Simulation summary

formula & space group & case & method & remark & result \\
\hline
Si6Ge5Sn & P3m1 & neutral Ge vacancy (site 1 of 5), 36-atom cell, from the pure elements & r²SCAN & doubtful & ΔE$_{f}$ 3.2 eV \\
WTa$_{2}$ZrC$_{4}$ & Cmmm & substitutional Nb on the W site, 1 in 4 & PET-MAD-S 1.6 (machine-learned potential) & - & substitution energy -1.7 eV \\